First-principles data

Formula & Symmetry & Method & ΔE_f [eV per atom] \\
\hline
intermetallic Al5Y & P4/mmm & HSE06 & -0.14 \\